Computed values

When the ligand transfer F* + Al(CH3)3 → CH3* + AlF(CH3)2, which hands CH3 to a top Hf atom (originally bonded to 6 F; already with 2 CH3 in place of as many F) on (100) HfF4 (1.52 nm² cell) is calculated with ωB97M-V//r2SCAN+rVV10 (remark: r2SCAN+rVV10 missed its lab check on barriers; a higher saddle may lie on the way; a lower path may exist; the barrier may be largely the molecule's release from another site; the ligand ends on another atom; the product has a lower form; the saddle covers only part of the step; the saddle may be that of another motion), the overall barrier including desorption (largest rise from any state to a later one) is 2.74 eV. We ran rev-vdW-DF2//r2SCAN+rVV10 on the ligand transfer F* + CH3COCl → Cl* + CH3COF, which hands Cl to a top Al atom (originally bonded to 3 O and 3 F) on fluorinated α-Al2O3(0001) with 15.3×10¹⁴ F/cm² (1.37 nm² cell) (remark: r2SCAN+rVV10 missed its lab check on barriers; a higher saddle may lie on the way; a surface atom is also pulled from its site; the product has a lower form; the products lie above the transition state; the saddle covers only part of the step) and found that its overall barrier including desorption (largest rise from any state to a later one) is 2.64 eV. We ran r2SCAN+rVV10 on rescaled rev-vdW-DF2 geometries on diffusion of subsurface O toward the Si/Ti-terminated TiSi(210) surface (axes b < c < a, 1.0 O atoms/nm², from its most stable site 2.15 to 4.3 Å deep to that up to 2.15 Å deep) (remark: not checked against measurements) and found that its overall activation energy (no ZPE) is 0.31 eV. When inward transport of atomic boron at the NiSi2 (111) facet terminated by silicon (2.0 B atoms/nm², from its most stable site up to 2.58 Å deep to that 2.58 to 5.16 Å deep) is calculated with RPBE on rescaled rev-vdW-DF2 geometries (remark: not checked against measurements; a host atom moved far off its site; metastable, as a structure with a displaced host atom lies lower; a lower minimum on the outer side makes the barrier from there higher; the saddle leads to a state with a displaced host atom), the overall activation energy (no ZPE) is 0.84 eV. When inward diffusion of S at the Si-terminated Mo3Si(110) surface (1.5 S atoms/nm², from its most stable site up to 2.15 Å deep to that 2.15 to 4.3 Å deep) is calculated with r2SCAN+rVV10 on rescaled rev-vdW-DF2 geometries (remark: not checked against measurements; a host atom moved far off its site; metastable, as a structure with a displaced host atom lies lower), the overall activation energy (no ZPE) is 2.67 eV. When the etch step *Zr + *OH + HF(g) + H2O(g) → *Zr-F + H2O(g) + H2O(g) (HF turning OH into H2O, with H2O as the proton's relay) on hydroxylated monoclinic ZrO2(001), with 7.5 bridging OH per nm² (1.07 nm² cell) is calculated with RPBE//r2SCAN+rVV10 (remark: not checked against measurements; a better way to the gas may need less; the barrier may be largely the molecule's release from another site), the overall energy barrier (largest increase from any state to a subsequent one, including desorption) is 0.41 eV. We ran rev-vdW-DF2//r2SCAN+rVV10 on the etch step *Ru + *I → RuI(g) (the Ru is an adatom, and takes I from the terrace) on Ru(0001) with a terrace I coverage of 1.0 nm⁻² (1.01 nm² cell) (remark: not checked against measurements; its electronic state is in doubt; the open-shell product is less sure; the products lie above the transition state; the saddle covers only part of the step) and found that its overall barrier including desorption (largest rise from any state to a later one) is 6.28 eV. When the etch step (*O)Si(OH)3 + H2O(g) + H2O(g) → *OH + H2O(g) + Si(OH)4(g) (H2O breaking the last Si-O back bond, with a second H2O as the proton's relay; once the site has reacted with 2 H2O) on α-quartz SiO2(10-10) with a vicinal silanol density of 7.6 nm⁻² (1.31 nm² cell) is calculated with HSE06-D3(BJ)//r2SCAN+rVV10 with a ωB97M-V cluster correction (remark: r2SCAN+rVV10 missed its lab check on barriers; a better way to the gas may need less; a higher saddle may lie on the way; other bonds change too), the overall energy barrier (largest increase from any state to a subsequent one, including desorption) is 2.27 eV. We ran rev-vdW-DF2 on inward diffusion of Cl at the Al/Sc-terminated Al3Sc(111) surface (1.1 Cl atoms/nm², from its most stable site on the surface to that 2.15 to 4.3 Å deep) (remark: not checked against measurements; the saddle leads to a state with a displaced host atom) and found that its overall activation energy (no ZPE) is 5.01 eV and its zero-point vibrational energy (ZPVE) correction to the barrier height is 0.01 eV. When the etch step *In + *AsH2 + HBr(g) → *In-Br + AsH3(g) (HBr turning AsH2 into AsH3; once the site has reacted with 2 HBr) on bare InAs(110) (1.57 nm² cell) is calculated with RPBE//r2SCAN+rVV10 (remark: not checked against measurements; a higher saddle may lie on the way; a lower path may exist; includes a rearrangement after desorption; the saddle covers only a later part of the step), the overall energy barrier (largest increase from any state to a subsequent one, including desorption) is 0.60 eV. We ran rev-vdW-DF2//r2SCAN+rVV10 on the ligand transfer F* + CF3COOH → CF3COO* + HF, which hands CF3COO to a top Zn atom (originally bonded to 4 F and 1 O) on fluorinated wurtzite ZnO(10-10), with 11.9 F per nm² (1.34 nm² cell) (remark: r2SCAN+rVV10 missed its lab check on barriers; a lower path may exist; the barrier may be largely the molecule's release from another site; the product has a lower form; the saddle may be that of another motion; the surface is metastable, as it has a lower form) and found that its overall barrier including desorption (largest rise from any state to a later one) is 0.76 eV. When outward migration of hydrogen at the Rh(211) stepped surface (the most weakly bound atom of an adsorbed layer of 15.5 H atoms/nm² (11 per cell), with the others left on the surface, from its most stable site up to 2.15 Å deep to that on the surface) is calculated with RPBE on rescaled rev-vdW-DF2 geometries (remark: not checked against measurements), the overall activation energy (no ZPE) is 0.13 eV.